Calculated properties

crystal & symmetry & case & method & remark & result \\
\hline
Sr2Au & I4/mcm & neutral N interstitial, 24-atom cell, Au-rich & r²SCAN & - & E_form -1.4 eV \\
orthorhombic BaP₁₀ & Cmc2₁, #36 & Pb_{P} center (site 6 of 8), substitution level 1/60 & r2SCAN+rVV10 & - & substitution energy 1.5 eV \\
monoclinic Li₃Ba₂TaN₄ & C2/c, #15 & (001) surface plane, d_slab = 14.4 Å & HSE06 & - & calculated min. direct gap 2.336 eV \\
monoclinic SnTeS₄ & P2/m, #10 & - & HSE06+D3 & - & mean interlayer spacing ⟨d⟩ 6.080 angstrom \\
tetragonal YNbO4 & I41/a & (001) surface, 5.4 Å film & LDA & - & VBM depth below vacuum 7.6 eV \\
triclinic La₆GeP₂Te₃ & P1̄, #2 & neutral Te_{P} center, supercell of 36 atoms & r2SCAN+SOC & doubtful: the average over energy may be far from the value at the Fermi level itself, and can even change the other way & density of states within about 0.4 eV of the Fermi energy 0.383 states/eV per atom \\
TiWSi4 & C2/m & (001) surface, 14.1 Å film & optPBE-vdW & - & vacuum work function 4.8 eV \\
triclinic Au₃Ge₂ & P1̄, #2 & (100) surface plane, d_slab = 4.9 Å & r²SCAN & - & surface energy per unit area 0.6 J/m2 \\
monoclinic Hf₃S₂Se₃Te & Cm, #8 & 2D sheet, layer count 1 & HSE06+D3 & - & conduction band minimum below the vacuum level 4.7 eV \\
MgLaSn & I4/mmm & neutral Sn vacancy, 30-atom cell, from the pure elements & HSE06 & doubtful: it includes the strain energy of another functional's geometry & E_form 2.7 eV \\
rhombohedral MgI₂ & R3̄m, #166 & 2D sheet, layer count 1 & HSE06+D3 & - & calculated bandgap energy 4.6 eV \\
trigonal NiCuSb₂ & P3̄m1, #164 & (101̄0) surface plane, d_slab = 3.5 Å & PBEsol & doubtful & vacuum work function 4.8 eV \\
rhombohedral Tl₂ZrBr₆ & R3̄, #148 & - & rVV10 & - & lowest optical phonon frequency at Γ (imaginary shown as negative) 12.15 1/cm \\
ZnAl₂O₄ spinel & - & P_{Zn} center, substitution level 1/8 & PBEsol+U & - & total spin moment m_s of the cell 0.999 μB; largest local spin magnetic moment μ_spin 0.359 μB \\
monoclinic Nb₅AlSn₂ & C2/c, #15 & Zr_{Nb} center (15-fold site), substitution level 1/20 & r²SCAN & - & substitution energy -0.5 eV \\
tetragonal BaMgO₂ & P4/nmm, #129 & - & PBEsol & without LO-TO splitting & top zone-centre optical mode 546 1/cm \\
MnPbTeO6 & P312 & neutral O vacancy, 27-atom cell & PBEsol & not the ground state & total spin moment m_s of the cell 9 μB; largest local spin magnetic moment μ_spin 2.445 μB \\
monoclinic PdNi₃ & C2/m, #12 & (010) surface plane, d_slab = 5.2 Å & PBEsol & - & surface energy per unit area 2.4 J/m2 \\
cubic CsCdCl₃ & Pm3̄m, #221 & neutral Va_{Cs} center, pure-element reservoirs, 40-atom supercell & PBEsol & - & E_form 5.4 eV \\
chalcopyrite ZnSiP2 & I-42d & Cl substituting for P, 1 in 16 & PET-OMAD-S (machine-learned potential) & - & substitution energy 1.3 eV \\
orthorhombic Sc₂BiSbO₈ & Cmmm, #65 & (010) surface plane, d_slab = 6.9 Å & PBEsol & - & VBM depth below vacuum 7.5 eV \\
rhombohedral MgB & R3̄m, #166 & neutral Va_{B} center, B-rich case, periodic cell with 52 atoms & r²SCAN & - & E_form 2.3 eV \\
tetragonal Pd₉CuZn₂ & P4/mmm, #123 & Ga_{Zn} center, substitution level 1/8 & optB88-vdW & - & density of states within about 0.4 eV of the Fermi energy 0.838 states/eV per atom \\
orthorhombic SrGa₂Se₂Te₂ & Cccm, #66 & neutral Sr_{Te} center, supercell of 28 atoms & HSE06 & doubtful & calculated largest gap near E_F 0.631 eV \\
monoclinic PdAu₂Sn₂ & C2/c, #15 & (001) surface plane, d_slab = 6.6 Å & HISS & doubtful: it includes the strain energy of another functional's geometry & surface energy per unit area 0.7 J/m2 \\
orthorhombic ZrRhPdAu & Pmmm, #47 & - & r²SCAN & - & unit-cell parameter a 3.832 angstrom; b-axis lattice constant 4.013 angstrom; unit-cell parameter c 4.235 angstrom \\
orthorhombic MoIr₅RhGa & Pmmm, #47 & - & HSE06 & - & bulk elastic modulus 332 GPa \\
monoclinic TiPt₄Ni₃Si₈ & Pm, #6 & Au_{Pt} center (site 2 of 4), substitution level 1/8 & HSE06 & doubtful: it includes the strain energy of another functional's geometry & substitution energy 2.0 eV \\
tetragonal HfTiMnRh & P4mm, #99 & (110) surface plane, d_slab = 6.5 Å & r2SCAN+rVV10 & doubtful & vacuum work function 4.2 eV \\
monoclinic SrFeN₂ & P2₁/c, #14 & (010) surface plane, d_slab = 15.3 Å & HSE06 & - & calculated bandgap energy 0.0 eV \\
Li₂TeI₆ & - & Sb_{Te} center in a sheet, substitution level 1/7 & WC & - & calculated largest gap near E_F 1.637 eV; calculated highest occupied to lowest unoccupied eigenvalue gap 0.095 eV \\
monoclinic In₃Ga₃S₂Te₄ & Cm, #8 & - & r2SCAN+D3(BJ) & - & mean atomic volume 31 Å³/atom \\